Q: What does r2SCAN+rVV10 give for the reaction Si-H* + SiH4 → Si-SiH3* + H2 (ligand exchange on a hydrogen-ended surface) on Si(100)-2×1 fully terminated by H–Si–Si–H dimers (1.18 nm² cell)?
A: The out-of-plane dipole moment change per cell from the starting surface to the transition state (outward positive) is 0.00 e Å and the Δμz per cell (z outward, surface after the step minus surface before, any gaseous product removed) is -0.01 e Å.

Task: estimate the r2SCAN+rVV10 result for the etch step (*O)3SiF + H2O(g) → (*O)2SiF(OH) + *OH (H2O breaking the Si-O back bond) on F/α-cristobalite SiO2(101) at a coverage of 4.9 nm⁻² (1.63 nm² cell).
Answer: Δμz per cell (surface with adsorbed products − initial surface, z pointing out of the surface) 0.43 e Å